Simulation summary

r2SCAN+rVV10//rev-vdW-DF2 run on CO2* dissociation to CO* + O* on O/Ru(0001) with an initial coverage of 9.8 O atoms/nm², surface cell area 1.02 nm² (remark: the same calculation in rev-vdW-DF2 missed its lab check on clean surfaces' barriers; it binds differently on the clean surface) finished: ΔETS relative to the clean surface (gas-phase reference for both) = 0.86 eV
optB88-vdW//rev-vdW-DF2 run on the reaction H2O2* → 2 OH* on Rh(111) precovered with 6.0 CH3C per nm², 1.01 nm² cell (remark: the same calculation in rev-vdW-DF2 missed its lab check on clean surfaces' barriers; the clean surface's value is doubtful) finished: ΔETS relative to the clean surface (gas-phase reference for both) = -0.01 eV
RPBE//rev-vdW-DF2 run on reaction Al(CH3)3* → Al(CH3)2* + CH3* on Al-terminated RuAl(100) precovered with 6.5 CH3 per nm², surface cell area 1.07 nm² (remark: the layer rearranges into a higher form than its reference, and a lower one may exist; only an estimate, as no saddle converged; it binds differently on the clean surface) finished: ΔETS relative to the clean surface (gas-phase reference for both) = 2.34 eV
RPBE//rev-vdW-DF2 run on the reaction Si3H8* → SiH3SiH2* + SiH3* on Si-terminated C54-TiSi2(111) precovered with 10.3 Cl per nm², 1.36 nm² cell (remark: the layer has a lower arrangement that the search missed; the saddle has no imaginary mode on a rigid slab; the surface itself rearranges; counts from the reactant's rearranged layer; the top may be too high, as its layer is in a higher form than the reactant's; may include a further rebuilding of the surface; it binds differently on the clean surface) finished: ΔETS relative to the clean surface (gas-phase reference for both) = 2.87 eV
optB88-vdW//rev-vdW-DF2 run on reaction Ir(EtCp)(chd)* + O* → Ir(cyclo[CH2CHCHCHCHCH])(EtCp)* + OH* on Ir(111) precovered with 7.4 O per nm², 1.61 nm² cell, chd: 1,3-cyclohexadiene (remark: the same calculation in rev-vdW-DF2 missed its lab check on clean surfaces' barriers; the barrier may be too high, as the path starts above the reactants' lowest state; it binds differently on the clean surface; the clean surface's cell may differ in width) finished: ΔETS relative to the clean surface (gas-phase reference for both) = 0.27 eV
rev-vdW-DF2 run on the reaction AlH3(N(CH3)3)* → AlH2(N(CH3)3)* + H* on Al-terminated θ-CuAl2(001) precovered with 8.2 Cl per nm², 1.46 nm² cell (remark: this method missed its lab check on clean surfaces' barriers; the saddle has no imaginary mode on a rigid slab; the surface itself rearranges; the layer rearranges into a higher form than its reference, and a lower one may exist; it binds differently on the clean surface) finished: ΔETS relative to the clean surface (gas-phase reference for both) = -0.41 eV
RPBE//rev-vdW-DF2 run on reaction MoH2Cp2* + H* → MoHCp2* + H2* on Mo(110) precovered with 4.6 H per nm², surface cell area 1.75 nm² (remark: only an estimate, as no saddle converged; the clean surface's value is doubtful; the clean surface's cell may differ in width) finished: ΔETS relative to the clean surface (gas-phase reference for both) = -0.39 eV
RPBE//rev-vdW-DF2 run on bond scission in SiH4* giving SiH3* + H* on Si-terminated tetragonal MoSi2(112) after adsorption of an additional 16.9 Si atoms nm⁻², surface cell area 1.24 nm² (remark: the layer has a lower arrangement that the search missed; the surface itself rearranges; counts from the reactant's rearranged layer; it binds differently on the clean surface) finished: ΔETS relative to the clean surface (gas-phase reference for both) = -0.07 eV
optB88-vdW//rev-vdW-DF2 run on reaction Al(C2H5)3* → Al(C2H5)2* + C2H5* on Al/Ni-terminated NiAl(110) precovered with 1.8 (Cp) per nm², surface cell area 1.64 nm² (remark: the same calculation in rev-vdW-DF2 missed its lab check on clean surfaces' barriers; only an estimate, as no saddle converged; the clean surface's cell may differ in width) finished: ΔETS relative to the clean surface (gas-phase reference for both) = -0.19 eV
r2SCAN+rVV10//rev-vdW-DF2 run on Si3H8* → SiH3SiH2SiH2* + H* on Si-terminated CoSi2(111) with 16.1 Si/nm² preadsorbed, surface cell area 1.12 nm² (remark: the same calculation in rev-vdW-DF2 missed its lab check on clean surfaces' barriers; the clean surface's value is doubtful) finished: ΔETS relative to the clean surface (gas-phase reference for both) = 0.29 eV